DFT results

1. monoclinic Al2S3 (100) surface [C2/m], 22.3 Å slab: DFT (LDA) ionization potential (IP) 6.16 eV